Simulation summary

ScZrRh6 (P4/mmm) by PET-OMat-S (machine-learned potential) → minimum optical phonon frequency ω_min at the Γ point (imaginary modes negative) 114.7 cm^-1
Ti4TaW3Al2 (P4mm, no. 99) by MACE-MPA-0 (machine-learned potential) → minimum optical phonon frequency ω_min at the Γ point (imaginary modes negative) 53.62 cm^-1
CdZnHg2STe3 (Amm2), -2.4% biaxial strain in the (001) plane, other dimensions held by r2SCAN meta-GGA → minimum optical phonon frequency ω_min at the Γ point (imaginary modes negative) 14.65 cm^-1
LiHfIrSn (F-43m) by DFT-LDA → minimum optical phonon frequency ω_min at the Γ point (imaginary modes negative) 156.4 cm^-1
InGaAlAs3 (Imm2, no. 44) by DFT (PBEsol) → minimum optical phonon frequency ω_min at the Γ point (imaginary modes negative) 56.25 cm^-1, average κL at 300 K 16.93 W/(m K), average lattice thermal conductivity of the isotopically pure crystal at 300 K 17.02 W/(m K)
SrPdRuGe2 (I-4m2) by HSE06 hybrid DFT → minimum optical phonon frequency ω_min at the Γ point (imaginary modes negative) 122.6 cm^-1
CaLa2Zn (P4/mmm, no. 123) by HSE06 hybrid DFT → minimum optical phonon frequency ω_min at the Γ point (imaginary modes negative) 78.15 cm^-1
ordered In0.5Ga0.5As (Cm, no. 8), biaxial ε∥ = +0.75%, (001) plane by r2SCAN meta-GGA → minimum optical phonon frequency ω_min at the Γ point (imaginary modes negative) 44.50 cm^-1
BeCu2SnTe4 (I-4, no. 82), -2.4% uniaxial strain parallel to [100] by DFT (PBEsol) → minimum optical phonon frequency ω_min at the Γ point (imaginary modes negative) 54.83 cm^-1
LaHf2Zn3In6 (C2/m) by r2SCAN meta-GGA → minimum optical phonon frequency ω_min at the Γ point (imaginary modes negative) 48.91 cm^-1
ordered Zr0.5Ti0.5S3 (Pm, no. 6), +5.4% shear, axes [010] and [001] by HSE06+D3(BJ) → minimum optical phonon frequency ω_min at the Γ point (imaginary modes negative) 86.50 cm^-1
PdAg8 (I4/mmm, no. 139) by EAM (force field) → minimum optical phonon frequency ω_min at the Γ point (imaginary modes negative) 90.21 cm^-1
CaZn3SeTeS2 (Pmm2, no. 25) by HSE06 hybrid DFT → minimum optical phonon frequency ω_min at the Γ point (imaginary modes negative) 48.34 cm^-1
La2GaSi2 (P4/mbm, no. 127) by HISS → minimum optical phonon frequency ω_min at the Γ point (imaginary modes negative) 61.68 cm^-1
L12 AuPd3 (Pm-3m, no. 221) by AM05 → minimum optical phonon frequency ω_min at the Γ point (imaginary modes negative) 130.5 cm^-1
RbLaIn2Cl6 (R3, no. 146) by DFT (PBEsol) → minimum optical phonon frequency ω_min at the Γ point (imaginary modes negative) 42.20 cm^-1, mean clamped-ion dielectric constant 3.319, direction-averaged n(0) 1.822, optical anisotropy Δn (ne − no) -0.031